Relaxed structures from a DFT study of an adatom of H on free-standing monolayer TiS3

They can include metastable forms and reference structures, such as a clean host or a free molecule. Learned potentials proposed many of the starting structures, and made any amorphous part.

A slab (HS144Ti48, charge +2, net moment 1 μB), relaxed in r2SCAN+rVV10:
193
Lattice="20.407 0 0 0 20.027 0 0 0 22" pbc="T T F"
S 3.415 1.522 7.309
S 6.809 1.493 7.344
S 20.404 1.486 7.349
S 6.806 3.526 7.342
S 3.403 3.553 7.346
S 3.393 18.508 7.348
S 10.203 1.487 7.354
S 13.6 1.483 7.363
S 16.996 1.48 7.355
S 10.204 3.52 7.354
S 13.604 3.515 7.371
S 16.993 3.513 7.38
S 20.384 3.518 7.35
S 3.399 6.503 7.364
S 6.802 6.496 7.367
S 10.205 6.492 7.37
S 13.607 6.488 7.375
S 17.007 6.487 7.377
S 20.404 6.489 7.378
S 3.395 8.534 7.377
S 6.803 8.528 7.368
S 10.208 8.523 7.371
S 13.609 8.52 7.38
S 17.004 8.519 7.385
S 20.399 8.521 7.379
S -0.002 11.491 7.39
S 3.398 11.491 7.38
S 6.804 11.491 7.373
S 10.21 11.49 7.376
S 13.613 11.493 7.382
S 17.011 11.494 7.39
S -0.001 13.523 7.382
S 3.401 13.522 7.375
S 6.805 13.523 7.373
S 10.21 13.522 7.374
S 13.612 13.525 7.384
S 17.01 13.525 7.388
S 3.393 16.477 7.37
S 6.802 16.49 7.355
S 10.205 16.49 7.362
S 13.614 16.498 7.384
S 16.993 16.493 7.398
S 20.396 16.489 7.387
S 6.797 18.523 7.352
S 10.203 18.523 7.354
S 13.613 18.53 7.388
S 16.992 18.527 7.389
S 20.4 18.522 7.367
Ti 1.714 2.526 8.821
Ti 5.113 2.518 8.836
Ti 8.503 2.507 8.847
Ti 11.896 2.501 8.857
Ti 15.296 2.494 8.869
Ti 18.691 2.483 8.855
Ti 1.698 7.507 8.87
Ti 5.102 7.512 8.864
Ti 8.504 7.509 8.865
Ti 11.905 7.504 8.871
Ti 15.305 7.499 8.878
Ti 18.704 7.5 8.879
Ti 1.702 12.509 8.878
Ti 5.105 12.508 8.87
Ti 8.507 12.507 8.869
Ti 11.908 12.507 8.875
Ti 15.308 12.508 8.884
Ti 18.708 12.51 8.887
Ti 1.702 17.507 8.858
Ti 5.108 17.505 8.851
Ti 8.502 17.51 8.852
Ti 11.894 17.509 8.862
Ti 15.296 17.516 8.898
Ti 18.693 17.518 8.866
S 1.811 0.014 9.636
S 5.106 20.024 9.728
S 8.489 20.021 9.741
S 11.879 20.02 9.746
S 15.292 0.008 9.775
S 1.695 4.998 9.761
S 5.103 5.006 9.756
S 8.502 5.003 9.76
S 11.901 4.998 9.768
S 15.304 4.988 9.777
S 18.701 4.98 9.776
S 1.699 10.006 9.78
S 5.103 10.009 9.774
S 8.505 10.008 9.773
S 11.907 10.005 9.777
S 15.307 10.003 9.783
S 18.707 10.003 9.785
S 1.697 15.022 9.78
S 5.105 15.013 9.767
S 8.506 15.013 9.766
S 11.908 15.013 9.776
S 15.31 15.019 9.793
S 18.71 15.021 9.795
S 18.681 19.985 9.758
S 3.405 2.502 10.602
S 6.797 2.498 10.614
S 10.192 2.497 10.623
S 13.59 2.493 10.634
S 17.002 2.464 10.645
S 20.405 2.485 10.61
S -0.001 7.493 10.644
S 3.402 7.502 10.635
S 6.802 7.505 10.633
S 10.202 7.503 10.636
S 13.603 7.497 10.643
S 17.005 7.49 10.648
S 3.405 12.513 10.643
S 6.806 12.511 10.638
S 10.205 12.51 10.64
S 13.605 12.509 10.648
S 3.403 17.522 10.626
S 6.8 17.518 10.623
S 10.194 17.518 10.628
S 13.587 17.517 10.642
S 0.005 12.512 10.653
S 17.007 12.508 10.655
S 17.022 17.525 10.684
S 20.386 17.552 10.664
Ti 0.195 0.006 11.274
Ti 10.179 -0.001 11.519
Ti 13.546 0.011 11.514
Ti 3.402 5.001 11.525
Ti 6.801 5.003 11.527
Ti 10.197 5.002 11.532
Ti 13.597 4.996 11.54
Ti 17.003 4.98 11.548
Ti 20.404 4.992 11.542
Ti 3.404 10.005 11.544
Ti 6.805 10.007 11.541
Ti 10.204 10.005 11.543
Ti 13.605 10.001 11.548
Ti 3.412 15.011 11.54
Ti 6.81 15.011 11.534
Ti 10.204 15.012 11.538
Ti 3.459 20.005 11.501
Ti 6.809 20.013 11.512
Ti 16.943 19.964 11.545
Ti 0.001 10 11.552
Ti 17.006 9.997 11.552
Ti 0.011 15.003 11.559
Ti 13.602 15.009 11.552
Ti 17.008 15.002 11.564
S 18.787 0.833 12.921
S 1.758 1.016 12.932
S 5.138 1.011 12.997
S 8.51 1.012 13.015
S 11.903 1.017 13.03
S 1.695 3.982 13.037
S 5.093 3.983 13.022
S 8.491 3.983 13.026
S 11.888 3.983 13.033
S 15.286 3.96 13.028
S 18.699 3.951 13.041
S 1.708 6.014 13.022
S 5.103 6.015 13.024
S 8.501 6.016 13.029
S 11.902 6.015 13.033
S 18.712 5.986 13.045
S 1.705 8.987 13.046
S 5.104 8.99 13.039
S 8.502 8.989 13.038
S 11.901 8.988 13.043
S 15.302 8.975 13.04
S 18.707 8.975 13.043
S 1.704 11.019 13.042
S 5.105 11.022 13.039
S 8.505 11.022 13.039
S 11.905 11.02 13.041
S 1.71 13.998 13.047
S 5.104 14 13.038
S 8.499 13.998 13.035
S 11.894 13.997 13.043
S 15.295 13.981 13.045
S 1.726 16.031 13.046
S 5.119 16.033 13.029
S 8.512 16.031 13.032
S 11.909 16.03 13.042
S 1.543 19.024 12.968
S 5.046 19.005 13.035
S 8.454 19.006 13.022
S 11.83 19.011 13.018
S 15.144 18.975 12.991
S 15.338 0.972 13.067
S 15.309 5.992 13.05
S 15.306 11.007 13.053
S 18.708 11.007 13.055
S 18.71 13.985 13.054
S 15.318 16.013 13.069
S 18.722 16.016 13.059
S 18.345 19.026 13.733
H 17.478 19.435 14.691

A slab (HS144Ti48, charge +1), relaxed in r2SCAN+rVV10:
193
Lattice="20.407 0 0 0 20.027 0 0 0 22" pbc="T T F"
S 3.419 1.508 7.139
S 13.587 1.508 7.139
S 3.416 18.493 7.146
S 13.591 18.492 7.146
S 0.005 1.477 7.167
S 6.809 1.484 7.169
S 10.197 1.484 7.169
S 17.001 1.477 7.167
S -0.002 3.511 7.172
S 3.418 3.541 7.17
S 6.81 3.518 7.168
S 10.197 3.518 7.168
S 13.589 3.541 7.17
S 17.008 3.511 7.172
S 3.392 6.492 7.202
S 6.799 6.488 7.195
S 10.207 6.488 7.195
S 13.614 6.492 7.202
S 17.01 6.482 7.215
S 20.403 6.482 7.215
S 3.391 8.524 7.212
S 6.799 8.521 7.196
S 10.207 8.521 7.196
S 13.615 8.524 7.211
S 17.011 8.514 7.219
S 20.402 8.514 7.219
S 3.39 11.477 7.213
S 6.799 11.479 7.197
S 10.207 11.479 7.197
S 13.615 11.477 7.213
S 17.011 11.485 7.221
S 20.402 11.485 7.222
S 3.392 13.509 7.204
S 6.799 13.512 7.197
S 10.207 13.512 7.197
S 13.615 13.509 7.204
S 17.011 13.518 7.218
S 20.403 13.518 7.218
S 3.413 16.46 7.176
S 6.808 16.48 7.17
S 10.197 16.48 7.17
S 13.593 16.459 7.176
S 17.008 16.489 7.181
S 20.404 16.489 7.181
S 0.004 18.522 7.174
S 6.808 18.515 7.17
S 10.199 18.515 7.17
S 17.002 18.522 7.174
Ti 1.724 2.511 8.649
Ti 15.282 2.511 8.649
Ti 5.117 2.506 8.666
Ti 8.503 2.5 8.672
Ti 11.889 2.506 8.666
Ti 18.706 2.482 8.671
Ti 1.696 7.497 8.714
Ti 5.1 7.503 8.697
Ti 8.503 7.503 8.692
Ti 11.906 7.503 8.697
Ti 15.31 7.497 8.714
Ti 18.706 7.493 8.72
Ti 1.695 12.502 8.716
Ti 5.1 12.496 8.698
Ti 8.503 12.496 8.693
Ti 11.906 12.496 8.698
Ti 15.311 12.502 8.716
Ti 18.706 12.505 8.722
Ti 1.722 17.492 8.657
Ti 5.116 17.493 8.669
Ti 8.503 17.499 8.673
Ti 11.89 17.493 8.669
Ti 15.284 17.492 8.657
Ti 18.706 17.519 8.676
S 1.831 20.016 9.453
S 5.12 20.013 9.549
S 11.886 20.013 9.549
S 15.174 20.016 9.453
S 1.7 4.983 9.587
S 5.105 4.996 9.581
S 8.503 4.995 9.579
S 11.901 4.996 9.581
S 15.306 4.983 9.587
S 18.706 4.964 9.598
S 1.693 9.999 9.613
S 5.098 9.999 9.6
S 8.503 9.999 9.594
S 11.908 9.999 9.6
S 15.313 9.999 9.613
S 18.706 9.999 9.617
S 1.698 15.016 9.593
S 5.104 15.003 9.583
S 8.503 15.004 9.58
S 11.902 15.003 9.583
S 15.308 15.016 9.593
S 18.706 15.034 9.603
S 8.503 20.013 9.556
S 18.706 20.014 9.59
S 0.015 2.458 10.434
S 3.414 2.488 10.434
S 6.806 2.489 10.443
S 10.2 2.489 10.443
S 13.592 2.488 10.434
S 16.991 2.458 10.434
S 0.009 17.542 10.447
S 3.413 17.511 10.438
S 6.805 17.51 10.445
S 10.2 17.51 10.445
S 13.593 17.511 10.438
S 16.997 17.542 10.447
S 3.402 7.492 10.472
S 6.803 7.497 10.464
S 10.203 7.497 10.464
S 13.604 7.492 10.472
S 17.012 7.477 10.491
S 20.401 7.477 10.491
S 3.402 12.506 10.474
S 6.803 12.502 10.465
S 10.203 12.502 10.465
S 13.604 12.506 10.474
S 17.012 12.519 10.493
S 20.401 12.519 10.493
Ti 0.232 20.006 11.134
Ti 16.774 20.007 11.133
Ti 6.806 4.997 11.35
Ti 10.2 4.997 11.35
Ti 3.467 20.011 11.326
Ti 6.817 20.011 11.332
Ti 10.188 20.011 11.332
Ti 13.539 20.011 11.326
Ti 0.004 4.954 11.365
Ti 3.408 4.989 11.351
Ti 13.598 4.989 11.351
Ti 17.002 4.954 11.365
Ti -0.001 9.998 11.385
Ti 3.401 9.999 11.373
Ti 6.803 9.999 11.364
Ti 10.203 9.999 11.364
Ti 13.604 9.999 11.373
Ti 17.007 9.998 11.385
Ti 0.002 15.039 11.372
Ti 3.407 15.008 11.355
Ti 6.806 15.001 11.351
Ti 10.2 15.001 11.351
Ti 13.599 15.009 11.355
Ti 17.004 15.039 11.372
S 18.707 0.083 12.625
S 1.688 1.001 12.779
S 5.114 1.005 12.832
S 8.503 1.004 12.833
S 11.892 1.005 12.832
S 15.317 1.002 12.779
S 18.707 3.838 12.796
S 5.108 3.971 12.846
S 8.503 3.975 12.847
S 11.898 3.971 12.846
S 1.701 5.994 12.845
S 15.305 5.993 12.845
S 5.109 16.027 12.848
S 8.503 16.024 12.848
S 11.897 16.027 12.848
S 18.706 16.146 12.808
S 1.674 18.996 12.787
S 5.109 18.994 12.837
S 8.503 18.995 12.836
S 11.898 18.994 12.837
S 15.332 18.996 12.787
S 1.713 3.96 12.868
S 15.293 3.96 12.867
S 18.706 5.877 12.922
S 5.102 6.004 12.853
S 8.503 6.008 12.852
S 11.904 6.004 12.853
S 1.705 8.981 12.878
S 5.106 8.982 12.867
S 8.503 8.982 12.863
S 11.9 8.982 12.867
S 15.301 8.981 12.878
S 18.706 8.976 12.88
S 1.705 11.015 12.878
S 5.105 11.016 12.867
S 8.503 11.016 12.863
S 11.901 11.016 12.867
S 15.301 11.015 12.878
S 18.706 11.014 12.884
S 1.702 14.003 12.852
S 5.102 13.994 12.856
S 8.503 13.99 12.854
S 11.904 13.994 12.856
S 15.304 14.003 12.852
S 18.706 14.108 12.923
S 1.715 16.035 12.871
S 15.291 16.035 12.871
S 18.708 0.029 14.682
H 18.698 1.366 14.861

A slab (HS144Ti48, charge +1), relaxed in r2SCAN+rVV10:
193
Lattice="20.407 0 0 0 20.027 0 0 0 22" pbc="T T F"
S 3.416 1.521 7.326
S -0.001 1.486 7.363
S 6.81 1.491 7.359
S 10.204 1.485 7.369
S 13.602 1.481 7.377
S 16.997 1.479 7.368
S 6.808 3.526 7.357
S 10.205 3.519 7.369
S 13.605 3.515 7.383
S 16.994 3.513 7.391
S 20.386 3.519 7.361
S 3.406 3.553 7.359
S 3.398 6.502 7.378
S 6.801 6.494 7.382
S 10.205 6.49 7.385
S 13.607 6.486 7.39
S 17.006 6.486 7.391
S 20.404 6.488 7.392
S 3.395 8.534 7.391
S 6.802 8.527 7.382
S 10.207 8.523 7.386
S 13.608 8.519 7.394
S 17.004 8.519 7.399
S 20.399 8.521 7.392
S 3.396 11.488 7.394
S 6.801 11.489 7.388
S 10.207 11.488 7.391
S 13.611 11.49 7.397
S 17.009 11.491 7.403
S 20.403 11.488 7.404
S 3.398 13.521 7.392
S 6.803 13.522 7.388
S 10.208 13.521 7.389
S 13.61 13.524 7.399
S 17.009 13.524 7.405
S 20.405 13.521 7.399
S 3.394 16.473 7.385
S 6.802 16.487 7.37
S 10.205 16.487 7.378
S 13.613 16.494 7.397
S 16.993 16.491 7.41
S 20.396 16.486 7.4
S 3.392 18.505 7.365
S 6.796 18.522 7.368
S 10.203 18.522 7.369
S 13.612 18.528 7.402
S 16.992 18.526 7.403
S 20.402 18.519 7.382
Ti 1.715 2.529 8.837
Ti 5.115 2.518 8.853
Ti 8.505 2.506 8.864
Ti 11.897 2.5 8.873
Ti 15.297 2.495 8.884
Ti 18.692 2.484 8.867
Ti 1.698 7.507 8.886
Ti 5.102 7.511 8.88
Ti 8.504 7.508 8.881
Ti 11.904 7.503 8.887
Ti 15.305 7.498 8.894
Ti 18.703 7.499 8.895
Ti 1.7 12.505 8.896
Ti 5.103 12.505 8.888
Ti 8.505 12.505 8.886
Ti 11.905 12.504 8.892
Ti 15.306 12.505 8.901
Ti 18.706 12.506 8.904
Ti 1.701 17.502 8.876
Ti 5.109 17.502 8.869
Ti 8.502 17.508 8.869
Ti 11.894 17.506 8.879
Ti 15.296 17.513 8.913
Ti 18.693 17.516 8.881
S 1.813 0.012 9.648
S 5.106 20.022 9.739
S 15.294 0.007 9.782
S 1.695 4.997 9.771
S 5.103 5.004 9.766
S 8.502 5.001 9.77
S 11.902 4.996 9.777
S 15.305 4.987 9.786
S 18.702 4.979 9.784
S 1.697 10.004 9.791
S 5.101 10.007 9.785
S 8.503 10.006 9.783
S 11.906 10.003 9.787
S 15.307 10.001 9.793
S 18.706 10.001 9.796
S 1.695 15.02 9.793
S 5.102 15.011 9.779
S 8.504 15.012 9.776
S 11.906 15.011 9.785
S 15.31 15.018 9.803
S 18.709 15.019 9.806
S 8.49 20.019 9.751
S 11.882 20.019 9.756
S 18.686 19.986 9.763
S 3.405 2.501 10.618
S 6.798 2.496 10.632
S 10.193 2.495 10.64
S 13.593 2.491 10.65
S 20.405 2.484 10.625
S 3.402 17.52 10.644
S 6.799 17.517 10.642
S 10.194 17.517 10.646
S 17.005 2.464 10.659
S -0.002 7.492 10.661
S 3.401 7.5 10.651
S 6.801 7.503 10.65
S 10.201 7.501 10.654
S 13.603 7.495 10.66
S 17.005 7.488 10.665
S 0.003 12.51 10.671
S 3.403 12.511 10.66
S 6.804 12.509 10.656
S 10.203 12.509 10.658
S 13.604 12.508 10.666
S 17.006 12.506 10.672
S 13.589 17.516 10.658
S 17.024 17.523 10.698
S 20.384 17.549 10.681
Ti 0.199 0.006 11.282
Ti 13.548 0.01 11.524
Ti 3.402 5 11.536
Ti 6.802 5.002 11.538
Ti 10.198 5.001 11.543
Ti 6.808 15.008 11.546
Ti 10.203 15.01 11.55
Ti 3.462 20.003 11.512
Ti 6.811 20.011 11.523
Ti 10.182 20.023 11.53
Ti 16.944 19.962 11.546
Ti 13.597 4.995 11.55
Ti 17.003 4.98 11.558
Ti 20.404 4.993 11.552
Ti -0.001 9.997 11.563
Ti 3.402 10.003 11.555
Ti 6.804 10.005 11.552
Ti 10.203 10.003 11.553
Ti 13.603 9.999 11.559
Ti 17.004 9.994 11.564
Ti 0.009 14.999 11.571
Ti 3.41 15.008 11.552
Ti 13.6 15.007 11.562
Ti 17.006 14.997 11.575
S 18.788 0.829 12.933
S 1.762 1.015 12.943
S 5.142 1.01 13.009
S 8.514 1.011 13.027
S 11.909 1.015 13.042
S 1.694 3.98 13.048
S 5.092 3.981 13.035
S 8.491 3.981 13.038
S 11.888 3.98 13.045
S 15.286 3.958 13.039
S 1.71 6.013 13.035
S 5.104 6.014 13.037
S 8.502 6.014 13.042
S 11.903 6.013 13.046
S 8.497 13.996 13.048
S 5.118 16.031 13.042
S 8.511 16.029 13.046
S 1.542 19.023 12.98
S 5.046 19.003 13.049
S 8.454 19.003 13.035
S 11.831 19.009 13.03
S 15.148 18.973 13
S 15.346 0.971 13.075
S 18.699 3.949 13.05
S 15.311 5.991 13.063
S 18.713 5.985 13.058
S 1.703 8.984 13.06
S 5.102 8.987 13.052
S 8.501 8.987 13.051
S 11.899 8.985 13.056
S 15.3 8.972 13.053
S 18.705 8.971 13.056
S 1.704 11.018 13.056
S 5.104 11.02 13.052
S 8.504 11.02 13.052
S 11.904 11.018 13.054
S 15.306 11.006 13.067
S 18.708 11.005 13.069
S 1.707 13.995 13.063
S 5.102 13.997 13.052
S 11.892 13.995 13.055
S 15.293 13.978 13.058
S 18.707 13.98 13.067
S 1.724 16.029 13.059
S 11.909 16.028 13.055
S 15.318 16.012 13.082
S 18.72 16.011 13.074
S 18.355 19.014 13.732
H 17.464 19.406 14.674

A slab (HS144Ti48, charge +1), relaxed in r2SCAN+rVV10:
193
Lattice="20.407 0 0 0 20.027 0 0 0 22" pbc="T T F"
S 16.99 1.521 7.741
S -0.002 1.487 7.776
S 3.407 1.481 7.78
S 6.802 1.483 7.789
S 10.2 1.486 7.783
S 13.594 1.493 7.773
S 0.018 3.52 7.775
S 3.411 3.515 7.802
S 6.8 3.517 7.797
S 10.2 3.52 7.783
S 13.598 3.527 7.771
S 17.001 3.554 7.774
S 0.002 6.489 7.806
S 3.399 6.486 7.805
S 6.799 6.486 7.802
S 10.201 6.489 7.798
S 13.605 6.495 7.795
S 17.008 6.503 7.791
S 0.006 8.521 7.805
S 3.402 8.519 7.811
S 6.798 8.519 7.806
S 10.199 8.522 7.798
S 13.604 8.528 7.795
S 17.01 8.535 7.805
S 0.003 11.488 7.816
S 3.398 11.49 7.814
S 6.797 11.49 7.806
S 10.201 11.488 7.802
S 13.606 11.49 7.8
S 17.011 11.49 7.806
S 0.002 13.521 7.809
S 3.399 13.522 7.814
S 6.798 13.523 7.809
S 10.2 13.521 7.8
S 13.605 13.523 7.8
S 17.009 13.523 7.805
S 0.008 16.485 7.809
S 3.413 16.49 7.818
S 6.794 16.495 7.807
S 10.201 16.489 7.79
S 13.604 16.49 7.783
S 17.011 16.478 7.795
S 0.003 18.519 7.792
S 3.413 18.525 7.81
S 6.794 18.529 7.813
S 10.203 18.524 7.782
S 13.61 18.524 7.781
S 17.013 18.51 7.779
Ti 1.713 2.487 9.28
Ti 5.107 2.496 9.297
Ti 8.507 2.5 9.287
Ti 11.899 2.507 9.278
Ti 15.29 2.519 9.267
Ti 18.691 2.529 9.252
Ti 1.703 7.5 9.307
Ti 5.101 7.499 9.306
Ti 8.501 7.502 9.3
Ti 11.902 7.508 9.294
Ti 15.304 7.512 9.294
Ti 18.708 7.508 9.299
Ti 1.701 12.506 9.314
Ti 5.102 12.504 9.31
Ti 8.502 12.504 9.302
Ti 11.902 12.505 9.298
Ti 15.304 12.506 9.3
Ti 18.707 12.506 9.308
Ti 1.712 17.514 9.288
Ti 5.11 17.514 9.321
Ti 8.511 17.508 9.291
Ti 11.903 17.51 9.282
Ti 15.297 17.505 9.282
Ti 18.704 17.504 9.287
S 18.604 0.014 10.067
S 5.11 0.006 10.189
S 1.703 4.98 10.198
S 5.099 4.987 10.199
S 8.503 4.996 10.191
S 11.903 5.001 10.183
S 15.302 5.005 10.181
S 18.711 4.998 10.186
S 1.7 10.002 10.208
S 5.1 10.002 10.204
S 8.501 10.003 10.198
S 11.903 10.007 10.195
S 15.306 10.009 10.197
S 18.709 10.007 10.204
S 1.699 15.016 10.215
S 5.099 15.017 10.21
S 8.501 15.011 10.195
S 11.903 15.013 10.188
S 15.306 15.013 10.191
S 18.712 15.022 10.204
S 1.718 19.982 10.172
S 8.52 20.019 10.17
S 11.914 20.02 10.165
S 15.3 20.024 10.152
S 0.002 2.485 11.039
S 13.607 2.497 11.045
S 17 2.502 11.033
S 3.397 2.464 11.071
S 6.81 2.49 11.064
S 10.21 2.495 11.054
S 0 7.494 11.074
S 3.401 7.49 11.077
S 6.802 7.495 11.073
S 10.204 7.501 11.066
S 13.604 7.504 11.063
S 17.005 7.502 11.065
S 3.402 12.506 11.082
S 6.804 12.507 11.075
S 10.204 12.51 11.069
S 13.603 12.511 11.068
S 17.004 12.513 11.073
S 20.405 12.512 11.082
S 0.02 17.548 11.089
S 3.381 17.521 11.106
S 6.815 17.515 11.069
S 10.21 17.518 11.059
S 13.606 17.519 11.055
S 17.004 17.523 11.056
Ti 20.224 0.009 11.705
Ti 6.85 0.007 11.941
Ti 3.458 19.953 11.946
Ti 10.22 20.024 11.944
Ti 13.592 20.013 11.937
Ti 16.943 20.008 11.922
Ti 0.002 4.996 11.967
Ti 3.402 4.981 11.972
Ti 6.807 4.995 11.964
Ti 10.207 5.001 11.957
Ti 13.603 5.003 11.952
Ti 17.003 5.003 11.95
Ti 0 9.999 11.976
Ti 3.403 9.995 11.975
Ti 6.804 9.999 11.97
Ti 10.203 10.004 11.965
Ti 13.603 10.006 11.965
Ti 17.004 10.005 11.968
Ti 3.409 14.992 11.98
Ti 6.809 15.006 11.972
Ti 10.204 15.01 11.961
Ti 13.598 15.01 11.958
Ti 16.996 15.011 11.964
Ti 20.4 14.999 11.979
S 1.625 0.845 13.345
S 11.889 1.012 13.44
S 15.264 1.013 13.422
S 18.645 1.02 13.358
S 15.313 3.983 13.449
S 5.245 18.968 13.41
S 8.569 19.008 13.445
S 11.949 19.004 13.449
S 18.855 19.025 13.397
S 5.055 0.965 13.477
S 8.493 1.015 13.455
S 1.705 3.958 13.474
S 5.118 3.957 13.453
S 8.517 3.98 13.459
S 11.915 3.982 13.452
S 18.711 3.982 13.461
S 1.693 5.995 13.464
S 5.094 5.991 13.477
S 8.501 6.014 13.459
S 11.902 6.016 13.455
S 15.301 6.016 13.45
S 18.696 6.015 13.451
S 1.701 8.979 13.476
S 5.107 8.971 13.463
S 8.507 8.986 13.468
S 11.906 8.988 13.464
S 15.304 8.989 13.465
S 18.703 8.986 13.472
S 1.7 11.013 13.473
S 5.101 11.005 13.48
S 8.502 11.019 13.465
S 11.902 11.021 13.464
S 15.303 11.022 13.464
S 18.704 11.019 13.469
S 1.695 13.989 13.493
S 5.115 13.974 13.465
S 8.514 13.995 13.467
S 11.909 13.997 13.46
S 15.304 14 13.463
S 18.699 13.996 13.471
S 1.709 16.02 13.464
S 5.094 16.008 13.49
S 8.499 16.029 13.465
S 11.897 16.031 13.458
S 15.292 16.033 13.455
S 18.692 16.03 13.472
S 15.36 19.006 13.46
H 1.008 18.398 13.914
S 2.12 19.086 14.259

A slab (HS144Ti48, charge +1, net moment 2 μB), relaxed in r2SCAN+rVV10:
193
Lattice="20.407 0 0 0 20.027 0 0 0 22" pbc="T T F"
S 3.415 1.518 7.331
S 6.81 1.49 7.365
S 10.203 1.483 7.376
S 13.601 1.479 7.385
S 16.997 1.475 7.378
S 20.405 1.482 7.369
S 3.405 3.55 7.362
S 6.809 3.523 7.361
S 10.207 3.516 7.374
S 13.607 3.512 7.391
S 16.997 3.509 7.398
S 20.388 3.515 7.369
S -0.002 6.486 7.397
S 3.4 6.5 7.384
S 6.803 6.493 7.388
S 10.206 6.488 7.391
S 13.608 6.484 7.396
S 17.007 6.483 7.397
S 3.396 8.532 7.396
S 6.803 8.526 7.387
S 10.208 8.521 7.391
S 13.609 8.517 7.399
S 17.005 8.516 7.405
S 20.4 8.519 7.398
S 3.397 11.491 7.399
S 6.802 11.49 7.392
S 10.208 11.488 7.395
S 13.612 11.491 7.401
S 17.01 11.492 7.408
S 20.405 11.49 7.409
S 3.399 13.523 7.397
S 6.803 13.523 7.394
S 10.207 13.521 7.395
S 13.609 13.524 7.404
S 17.008 13.525 7.409
S 20.405 13.522 7.402
S 3.393 16.477 7.386
S 6.801 16.49 7.373
S 10.204 16.489 7.381
S 13.612 16.495 7.399
S 16.995 16.492 7.414
S 20.396 16.488 7.407
S 3.391 18.509 7.37
S 6.792 18.523 7.373
S 10.197 18.523 7.375
S 13.606 18.528 7.406
S 16.989 18.526 7.408
S 20.397 18.521 7.386
Ti 1.716 2.523 8.843
Ti 5.113 2.515 8.858
Ti 8.503 2.503 8.87
Ti 11.896 2.497 8.88
Ti 15.297 2.49 8.892
Ti 18.694 2.479 8.877
Ti 1.699 7.505 8.892
Ti 5.103 7.51 8.885
Ti 8.504 7.506 8.886
Ti 11.905 7.5 8.893
Ti 15.306 7.495 8.899
Ti 18.705 7.497 8.9
Ti 1.701 12.509 8.901
Ti 5.103 12.507 8.892
Ti 8.505 12.506 8.891
Ti 11.906 12.505 8.896
Ti 15.307 12.507 8.905
Ti 18.707 12.509 8.908
Ti 1.702 17.507 8.88
Ti 5.106 17.505 8.874
Ti 8.499 17.51 8.874
Ti 11.892 17.508 8.883
Ti 15.295 17.514 8.915
Ti 18.694 17.518 8.888
S 1.809 0.01 9.659
S 15.294 0.003 9.794
S 1.696 4.998 9.78
S 5.104 5.005 9.775
S 8.502 5.002 9.78
S 11.902 4.997 9.788
S 15.305 4.987 9.797
S 18.702 4.979 9.795
S 1.699 10.005 9.799
S 5.103 10.007 9.793
S 8.505 10.006 9.792
S 11.907 10.002 9.796
S 15.307 10 9.802
S 18.706 10.001 9.804
S 1.695 15.019 9.8
S 5.102 15.01 9.787
S 8.504 15.01 9.786
S 11.905 15.009 9.795
S 15.308 15.015 9.811
S 18.708 15.018 9.814
S 5.109 20.023 9.75
S 8.493 20.019 9.764
S 11.883 20.017 9.769
S 18.689 19.984 9.78
S 0.002 2.486 10.632
S 3.407 2.502 10.622
S 6.798 2.498 10.634
S 10.193 2.497 10.644
S 3.399 17.519 10.647
S 6.796 17.515 10.644
S 10.19 17.515 10.648
S 13.593 2.491 10.655
S 17.007 2.463 10.665
S 0 7.492 10.663
S 3.403 7.502 10.654
S 6.803 7.504 10.652
S 10.202 7.501 10.656
S 13.604 7.495 10.663
S 17.006 7.488 10.667
S 0.003 12.51 10.673
S 3.404 12.511 10.663
S 6.804 12.509 10.658
S 10.203 12.508 10.66
S 13.603 12.506 10.667
S 17.006 12.505 10.674
S 13.583 17.514 10.66
S 17.014 17.52 10.698
S 20.384 17.55 10.687
Ti 0.198 0.01 11.305
Ti 13.545 0.009 11.536
Ti 3.404 4.998 11.543
Ti 6.802 5 11.545
Ti 3.455 20.006 11.524
Ti 6.801 20.013 11.534
Ti 10.175 20.024 11.54
Ti 0 4.99 11.559
Ti 10.198 4.999 11.55
Ti 13.599 4.992 11.558
Ti 17.005 4.977 11.565
Ti 0.001 9.998 11.568
Ti 3.403 10.004 11.561
Ti 6.804 10.005 11.558
Ti 10.204 10.003 11.56
Ti 13.605 9.998 11.565
Ti 17.006 9.995 11.569
Ti 0.009 15.004 11.577
Ti 3.409 15.012 11.559
Ti 6.806 15.011 11.552
Ti 10.201 15.011 11.556
Ti 13.599 15.008 11.568
Ti 17.005 15 11.58
Ti 16.944 19.962 11.558
S 18.777 0.836 12.954
S 1.754 1.018 12.962
S 5.13 1.011 13.027
S 8.503 1.01 13.041
S 5.095 3.98 13.041
S 8.493 3.98 13.045
S 15.289 3.955 13.046
S 1.71 6.013 13.042
S 5.104 6.013 13.044
S 8.502 6.013 13.049
S 5.115 16.033 13.049
S 1.555 19.025 12.996
S 8.462 19.004 13.045
S 11.839 19.009 13.04
S 15.157 18.969 13.006
S 11.897 1.015 13.054
S 15.335 0.967 13.09
S 18.702 3.948 13.059
S 1.698 3.98 13.056
S 11.89 3.979 13.053
S 11.903 6.012 13.053
S 15.311 5.988 13.072
S 18.714 5.984 13.065
S 1.704 8.986 13.065
S 5.103 8.988 13.058
S 8.502 8.987 13.057
S 11.9 8.985 13.062
S 15.302 8.971 13.057
S 18.706 8.972 13.061
S 1.705 11.019 13.061
S 5.105 11.021 13.058
S 8.505 11.02 13.058
S 11.905 11.018 13.06
S 15.307 11.004 13.073
S 18.709 11.005 13.074
S 1.707 13.997 13.069
S 5.102 14 13.059
S 8.497 13.997 13.055
S 11.892 13.995 13.063
S 15.293 13.977 13.062
S 18.707 13.981 13.072
S 1.722 16.031 13.066
S 8.508 16.031 13.052
S 11.906 16.029 13.061
S 15.315 16.01 13.09
S 18.718 16.013 13.079
S 5.055 19.004 13.059
S 18.37 19.005 13.73
H 17.465 19.369 14.669
